Calculated properties

## Si0.5Ge0.5(100), with OH on each dimer's Si and H on its Ge, on alternate sides of the row, reaction MoOCl4 → MoOCl3* + Cl* (opening one of the surface's Si-Ge bonds), 1.22 nm² cell
optB88-vdW//r2SCAN+rVV10 results
remark: r2SCAN+rVV10 missed its lab check on barriers; a lower path may exist; an electron probably moves on adsorption; one random arrangement of the alloy; the saddle covers only part of the step; the saddle may be that of another motion
activation barrier (from the adsorbed state): 1.39 eV

## Si(100)(2×1) saturated with one OH/H pair per dimer (all OH on one side of the row), reaction Ru(dmbd)(CO)3 → Ru(dmbd)(CO)2* + CO (Ru(dmbd)(CO)3 = tricarbonyl(2,3-dimethylbutadiene)ruthenium), simulation cell cross-section 1.18 nm²
ωB97M-V//r2SCAN+rVV10 results
remark: r2SCAN+rVV10 missed its lab check on barriers
activation barrier (from the adsorbed state): 1.64 eV
transition-state energy (relative to the separated reactants): 0.91 eV

## bare ruthenium(0001), reaction C6H9* + H2 → BuCCH + H* at a full inhibitor layer of 1-hexyne (bound by BuCCH → C6H9* + ½ H2; 6.3 per nm²), simulation cell cross-section 1.57 nm²
r2SCAN+rVV10 results
remark: this method missed its lab check on layers' densities and losses; a higher saddle may lie on the way; a lower path may exist
activation barrier (from the adsorbed state): 1.27 eV
transition-state energy (relative to the separated reactants): 1.24 eV

## amorphous Al2O3 surface with an OH density of 7.2 nm⁻², reaction O-[C4H12NSi]* + MoO2(acac)2 → O-MoO(acac)2(O[C4H12NSi])* (MoO2(acac)2 = bis(acetylacetonato)dioxomolybdenum) at a full inhibitor layer of bis(dimethylamino)dimethylsilane (bound by SiMe2(NMe2)2 + H* → SiC4H12N* + C2H7N; 1.8 per nm²), simulation cell cross-section 1.11 nm²
r2SCAN+rVV10 results
remark: not checked against measurements; crowded by its periodic images; one patch of a glass that a learned potential made; the slab has a lower form
activation barrier (from the adsorbed state): 2.49 eV

## amorphous Si3N4 with 4.3 NH2 and 4.3 NH per nm², carrying the product of N-H* + MoCp2H2 → N-MoH2(C5H5)* + CpH, reaction MoH2(C5H5)* + H2 → MoH3(C5H5)* + H* (with that H on an atom that held the fragment), simulation cell cross-section 1.16 nm²
ωB97M-V//r2SCAN+rVV10 results
remark: not checked against measurements; includes a rearrangement of the surface; its edge-sharing tetrahedra may be unusually reactive; one patch of a glass that a learned potential made; the slab has a lower form
activation barrier (from the adsorbed state): 0.78 eV

## SiO2(101) in the α-cristobalite phase functionalized with Si-H groups at 4.9 nm⁻², reaction Si-H* + Hf(NEtMe)4 → Si-NEtMe* + HfH(NEtMe)3 (Hf(NEtMe)4 = tetrakis(ethylmethylamido)hafnium), simulation cell cross-section 1.63 nm²
optB88-vdW//r2SCAN+rVV10 results
remark: r2SCAN+rVV10 missed its lab check on barriers; an unconfirmed saddle
activation barrier (from the adsorbed state): 0.66 eV
transition-state energy (relative to the separated reactants): -0.30 eV

## amorphous HfO2 surface with an OH density of 6.7 nm⁻², reaction C4H11O3Si* + H* → C4H10 + H2O3Si* at a full inhibitor layer of butyltrihydroxysilane (bound by Si(nBu)(OH)3 + OH* → SiC4H11O3* + H2O; 4.2 per nm²), simulation cell cross-section 1.19 nm²
rev-vdW-DF2//r2SCAN+rVV10 results
remark: r2SCAN+rVV10 missed its lab check on layers' densities and losses; a higher saddle may lie on the way; one patch of a glass that a learned potential made; other bonds change too
activation barrier: 2.73 eV

## hydroxyl-covered hexagonal La2O3(0001) (OH coverage 10.0 nm⁻²), reaction O-H* + Hf(NMe2)4 → O-Hf(NMe2)3* + HNMe2 (Hf(NMe2)4 = tetrakis(dimethylamido)hafnium), simulation cell cross-section 1.20 nm²
rev-vdW-DF2//r2SCAN+rVV10 results
remark: r2SCAN+rVV10 missed its lab check on barriers; a lower path may exist; includes a rearrangement of the surface; other bonds change too; the slab has a lower form; the surface has many forms, and lower ones may exist
activation barrier (from the adsorbed state): 0.15 eV

## pristine TiN(100), reaction [C5H4N]* + Mo(cht)(CO)3 → [C5H4N]Mo(cht)(CO)2* + CO (Mo(cht)(CO)3 = tricarbonyl(cycloheptatriene)molybdenum) at a full inhibitor layer of pyridine (bound by pyridine → C5H4N* + ½ H2; 4.5 per nm²), simulation cell cross-section 1.78 nm²
r2SCAN+rVV10 results
remark: not checked against measurements; from a constrained structure, not a true saddle; its electronic state is in doubt
activation barrier (from the adsorbed state): 5.66 eV

## bare tungsten(110), reaction C6H9* + H2 → BuCCH + H* at a full inhibitor layer of 1-hexyne (bound by BuCCH → C6H9* + ½ H2; 5.4 per nm²), simulation cell cross-section 1.48 nm²
rev-vdW-DF2//r2SCAN+rVV10 results
remark: r2SCAN+rVV10 missed its lab check on layers' densities and losses; a barrierless path may exist; a higher saddle may lie on the way; a lower path may exist; the saddle may be that of another motion
activation barrier (from the adsorbed state): 0.44 eV
transition-state energy (relative to the separated reactants): 0.45 eV
largest barrier from a minimum on the path itself: 1.09 eV

## bare molybdenum(110), reaction MoF6 → MoF4* + F* + F* at a full inhibitor layer of aniline (bound by aniline → C6H6N* + ½ H2; 2.6 per nm²), simulation cell cross-section 1.54 nm²
rev-vdW-DF2//r2SCAN+rVV10 results
remark: not checked against measurements; the adsorbed precursor is ionized, so this holds only at about one per cell; the inhibitors move aside, over an unknown barrier
activation barrier (from the adsorbed state): 1.33 eV

## pristine cubic TaN(100), distorted, reaction RuCpEt(CO)2 → C9H9O2Ru* + H* (by C-H scission, with the H going to the surface's N; RuCpEt(CO)2 = dicarbonyl(cyclopentadienyl)(ethyl)ruthenium), simulation cell cross-section 1.54 nm²
RPBE//r2SCAN+rVV10 results
remark: r2SCAN+rVV10 missed its lab check on barriers; a structure isn't fully relaxed; its electronic state is in doubt; the ideal slab's distortion is peculiar to this cell
activation barrier (from the adsorbed state): 1.82 eV
transition-state energy (relative to the separated reactants): 1.29 eV

## amorphous TiO2 surface with an OH density of 4.1 nm⁻², reaction O-H* + Mo(C6H6)2 → O-Mo(C6H6)(C6H6·H)*, simulation cell cross-section 1.46 nm²
rev-vdW-DF2//r2SCAN+rVV10 results
remark: r2SCAN+rVV10 missed its lab check on barriers; a lower path may exist; an electron probably moves on adsorption; one patch of a glass that a learned potential made; the adsorbed molecule is an ion; the path was followed in a higher electronic state
activation barrier (from the adsorbed state): 1.58 eV

## bare cobalt(0001), reaction Co(CO)3(NO) → Co(CO)3* + NO*, simulation cell cross-section 0.84 nm²
optB88-vdW//r2SCAN+rVV10 results
remark: r2SCAN+rVV10 missed its lab check on barriers
activation barrier (from the adsorbed state): 0.39 eV
transition-state energy (relative to the separated reactants): -2.13 eV

## disordered RuO2 layer on Ru(0001), with 3.8 OH per nm² (a model of ruthenium's native oxide), reaction MoO2Br2 → MoO2Br* + Br*, simulation cell cross-section 1.57 nm²
rev-vdW-DF2//r2SCAN+rVV10 results
remark: r2SCAN+rVV10 missed its lab check on barriers; includes a change of the surface's moments; its electronic state is in doubt; one patch of a glass that a learned potential made; the adsorbed molecule has a nearly broken bond; the saddle may be that of another motion
activation barrier (from the adsorbed state): 0.96 eV